Computed values

With GGA-PBEsol, we obtain for BiSb3 [R-3m] a wavenumber of the lowest-lying optical phonon at the Brillouin zone centre (negative if imaginary) of 32.88 cm^-1.